First-principles data

3C-SiC (space group F-43m), Pt on Si's site, 3C polytype, charge -1, spin 3/2, about Td symmetry | DD-PBE0 on HSE06 geometries | net spin on all the C atoms 1.53 electrons | net spin on all the Pt atoms 0.84 electrons | net spin on all the Si atoms 0.63 electrons
amorphous In-Ga-Zn oxide (In:Ga:Zn = 10:1:1), O atom (bonded to 3 In and 1 Zn at 2.09 to 2.27 Å), defect-free, quenched sample 7 | HSE06 on r²SCAN geometries (remark: such values missed their lab check; a learned potential made the glass) | quadrupole coupling C_Q of ¹⁷O -3.39 MHz
the reaction cyclo[CCH(O)CH2CH2CCHCH2CH2]* + O* → cyclo[CCH(O)CH2CH2CCHCHCH2]* + OH* on Rh(100) | rev-vdW-DF2 (remark: this method missed its lab check; a lower path, on which other bonds change too, may exist) | activation barrier from the separately adsorbed reactants 1.42 eV
amorphous SiO2 with 4.1 OH per nm², band of the C-C stretch of CH2 bonded to C and Si (mixed with the C-C stretch of CH3 bonded to C; rock of CH3 bonded to C; one mode per cell) at the reacting site after the step O-H* + Si(nPr)(OMe)3 → O-Si(nPr)(OMe)2* + MeOH, 1.5 nm² cell | DFT-PBEsol (remark: one small patch, and a learned potential made the glass; another conformer than in r2SCAN+rVV10; the product may have lower forms) | mean length of the stretching bonds 1.532 Å